{"compound": "Zn2ScLa6", "space_group": "C2/m", "method": "r2SCAN", "computed band gap [eV]": 0.0}
{"compound": "C18H12Cl2N2O", "space_group": "P-1", "method": "HSE06", "computed band gap [eV]": 3.1}
{"compound": "Ag8MgCa3", "space_group": "R3m", "method": "r2SCAN", "states at the Fermi level [per eV per atom]": 0.43}
{"compound": "Yb2PbSe4", "space_group": "Pnma", "method": "HSE06", "computed band gap [eV]": 1.3}
{"compound": "Ba2PaS5H", "space_group": "Cmc2_1", "method": "HSE06", "computed least direct gap [eV]": 2.49, "computed band gap with spin-orbit coupling [eV]": 2.35, "computed least direct gap with spin-orbit coupling [eV]": 2.44}
{"compound": "Y4RuBi", "space_group": "C2/c", "method": "r2SCAN", "nearest neighbours (Y–Ru) [Å]": 2.85, "nearest neighbours (Y–Bi) [Å]": 3.24}
{"compound": "Zr2Na4Si3O12", "space_group": "R-3c", "method": "r2SCAN", "electron effective mass [m_e]": 0.59}
{"compound": "TaPbS2", "space_group": "P6_3/mmc", "method": "r2SCAN", "states at the Fermi level per eV per atom of its element (Pb 6s)": 0.061, "states at the Fermi level per eV per atom of its element (Pb 6p)": 0.25, "states at the Fermi level per eV per atom of its element (Ta 5d)": 0.69, "states at the Fermi level per eV per atom of its element (S 3p)": 0.082}
{"compound": "SmMg2H7", "space_group": "P41212", "method": "GW (G0W0@r²SCAN)", "remark": "4f levels left out", "computed band gap [eV]": 4.1}
{"compound": "Sn3Ni2Ca", "space_group": "C2/m", "method": "r2SCAN", "states at the Fermi level per eV per atom of its element (Ca 3d)": 0.29, "states at the Fermi level per eV per atom of its element (Ni 3d)": 0.43, "states at the Fermi level per eV per atom of its element (Sn 5s)": 0.065, "states at the Fermi level per eV per atom of its element (Sn 5p)": 0.30}
{"compound": "C24H24CoN6O4", "space_group": "P-1", "method": "HSE06", "computed band gap [eV]": 3.8}
{"compound": "C10H8Br2CuI2N2", "space_group": "C2/c", "method": "r²SCAN+rVV10", "nearest neighbours (H–C) [Å]": 1.08, "nearest neighbours (N–C) [Å]": 1.33, "nearest neighbours (N–Cu) [Å]": 1.95, "nearest neighbours (C–I) [Å]": 2.11, "nearest neighbours (Cu–Br) [Å]": 2.42}